the reaction Mo(CO)6(g) + 2/3 Si3H8(g) → MoSi2(s) + 6 CO(g) + 8/3 H2(g)
functional: ωB97M-V with measured sublimation enthalpies and rev-vdW-DF2's formation energy of the solid
remark: this method missed its lab check
enthalpy of reaction at 298 K: 0.23 eV

reaction Mo((CH3)3CN)2Cl2(g) + 2/3 BH3(g) → Mo(s) + 2 CH3C(CH2)CH3(g) + 2/3 BCl3(g) + 2 H2(g) + N2(g)
functional: CCSD(T) with measured sublimation enthalpies
enthalpy of reaction at 298 K: -0.06 eV

the reaction IrCl(CO)3(g) + 1/2 [AlI3]2(g) → Ir(s) + AlClI2(g) + 3 CO(g) + 1/2 I2(g)
functional: ωB97M-V with measured sublimation enthalpies
remark: this method missed its lab check
enthalpy of reaction at 298 K: 1.58 eV

reaction RhH(CO)4(g) + 4 O3(g) → Rh(s) + 4 CO2(g) + 1/2 H2(g) + 4 O2(g)
functional: CCSD(T) with measured sublimation enthalpies
enthalpy of reaction at 298 K: -16.52 eV

reaction 13/3 Al(C2H5)3(g) + TiBr4(g) → Al3Ti(s) + 4/3 AlBr3(g) + 13 C2H4(g) + 13/2 H2(g)
functional: CCSD(T) with measured sublimation enthalpies and rev-vdW-DF2's formation energy of the solid
enthalpy of reaction at 298 K: 8.45 eV

reaction 3 RhCp(CO)2(g) + 4 SiH3CH3(g) → Rh3Si4(s) + 19/5 CpH(g) + 6 CO(g) + 81/10 H2(g)
functional: ωB97M-V with measured sublimation enthalpies and rev-vdW-DF2's formation energy of the solid
remark: this method missed its lab check
enthalpy of reaction at 298 K: -1.00 eV

reaction Ru(C6H6)(chd)(g) + 24 O3(g) → Ru(s) + 12 CO2(g) + 7 H2(g) + 24 O2(g), chd: 1,3-cyclohexadiene
functional: ωB97M(2) with measured sublimation enthalpies
remark: the same calculation in ωB97M-V missed its lab check
enthalpy of reaction at 298 K: -94.76 eV

reaction IrH(PF3)4(g) + 2 SiH2I2(g) → IrSi(s) + SiI4(g) + 4 PF3(g) + 5/2 H2(g)
functional: ωB97M(2) with measured sublimation enthalpies and rev-vdW-DF2's formation energy of the solid
remark: the same calculation in ωB97M-V missed its lab check
enthalpy of reaction at 298 K: 1.59 eV